Calculated properties

step AlH(CH3)* → AlH* + CH3* on the θ phase of CuAl2, (101) facet, Al/Cu-terminated
functional: RPBE//rev-vdW-DF2
remark: this method puts whole depositions too far uphill
reaction energy with each species adsorbed separately: 0.25 eV

hydroxylated hexagonal La2O3(0001) (10.0 OH nm⁻²), reaction O-H* + O-Zr(NEtMe)3* → (O)2Zr(NEtMe)2* + HNEtMe (later ligand exchange; following O-H* + Zr(NEtMe)4 → O-Zr(NEtMe)3* + HNEtMe; the grafted Zr is bonded to one O and one OH of the surface), lateral cell area of 1.20 nm²
functional: HSE06-D3(BJ)//r²SCAN+rVV10
remark: not checked against measurements
energy of reaction to the separated products: 0.36 eV
overall reaction energy to separated products, best site found: 0.26 eV
energy of reaction to the adsorbed products (desorption not included): -0.46 eV
desorption energy E_des (gaseous product): 0.82 eV

the reaction Hf(CH3O)(MeCp)(CH3)* → Hf(MeCp)(CH3)* + CH3O* on Hf/N-terminated HfN(100)
functional: optB88-vdW//rev-vdW-DF2
remark: this method puts whole depositions too far uphill
reaction energy with each species adsorbed separately: 0.48 eV

reaction RuF5* → RuF4* + F* on Al-terminated RuAl(100) precovered with 11.2 F per nm², lateral cell area: 1.07 nm²
functional: RPBE//rev-vdW-DF2
remark: this method puts whole depositions too far uphill; the surface itself rearranges; the layer rearranges into a higher form than its reference, and a lower one may exist
reaction energy with each species adsorbed separately: -1.05 eV

AlN(10-10) with each surface Al terminated by one F and each surface N by one H, etch step *Al + *NH2 + HCl(g) → *Al-Cl + NH3(g) (HCl turning NH2 into NH3; once the site has reacted with 1 HCl), 0.93 nm² slab model
functional: rev-vdW-DF2//r²SCAN+rVV10
remark: not checked against measurements; includes the relief of any strain from the step before
E(separated products) − E(separated reactants): -0.64 eV
energy change on forming the adsorbed products from the separated reactants: -0.46 eV

LaAlO3 with an amorphous structure, reaction Al-O + H2O → Al-OH + H-O of one molecule with one Al-O bond, lowest located in a site search for this bond type
functional: r²SCAN on r²SCAN+rVV10 geometries
remark: the same calculation in r2SCAN+rVV10 missed its lab check on reaction energies; a learned potential made the glass; the search is unsure in glasses with a metal; the attacked bond doesn't fully break; the energy may include a settling of the glass
reaction energy relative to the gas-phase molecule and the pristine glass (negative = exothermic): -1.41 eV

the reaction SiH3* → SiH2* + H* on Ru/Si-terminated CsCl-type RuSi(110) precovered with 14.4 Si per nm², 0.97 nm² cell
functional: r²SCAN+rVV10//rev-vdW-DF2
remark: not checked against measurements; the surface itself rearranges
reaction energy with each species adsorbed separately: -0.16 eV

the reaction RhO(EtCp)* → Rh(EtCp)* + O* on Rh(100)
functional: r²SCAN+rVV10//rev-vdW-DF2
remark: this method puts whole depositions too far uphill; a bond is so stretched that an adsorbate may be little more than its pieces
reaction energy with each species adsorbed separately: -0.08 eV

reaction Al(Cp)* → Al* + (Cp)* on Al-terminated NiAl(100)
functional: r²SCAN+rVV10//rev-vdW-DF2
remark: this method puts whole depositions too far uphill; an adsorbate's ring lies on the surface, and has nearly left its metal
reaction energy with each species adsorbed separately: -1.11 eV

α-cristobalite SiO2(101) with 4.9 single silanols per nm², reaction O-SiMe(NMe2)2* + H2O → O-SiMe(NMe2)(OH)* + HNMe2 (co-reactant's ligand exchange; following O-H* + SiMe(NMe2)3 → O-SiMe(NMe2)2* + HNMe2; the grafted Si is bonded to one O of the surface), 1.63 nm² cell
functional: HSE06-D3(BJ)//r²SCAN+rVV10 with a CCSD(T) cluster correction
remark: not checked against measurements; the by-product is still bonded
pre-desorption reaction energy E_rxn (vs. separated reactants): 0.20 eV

elementary step SiH2I2* → SiH2I* + I* on Mo3Si(110) (Si termination) with CO pre-adsorbed at 3.0 per nm², lateral cell area: 1.35 nm²
functional: RPBE//rev-vdW-DF2
remark: not checked against measurements; it may split as it lands; an adsorbed state may be short-lived
reaction energy with each species adsorbed separately: -0.33 eV

bare GaP(110), etch step *GaF2 + F2(g) → *GaF2-F + F (on 1 P), where F is shared with Ga (F2 splitting its F-F bond; once the site has reacted with 2 F2), 1.25 nm² cell
functional: RPBE//r²SCAN+rVV10
remark: not checked against measurements; a surface atom is also pulled from its site
reaction energy from separated reactants to product: -5.41 eV